DFT results

Formula, Symmetry, Theory, Remark, Enthalpy of mixing ΔH_mix from the Cm end members MgCd2ZnO4 and MgHg2ZnO4 [meV per atom]
monoclinic Cd1 Hg1 Mg1 O4 Zn1, Cm, SCAN, doubtful: it includes the strain energy of another functional's geometry, -1.366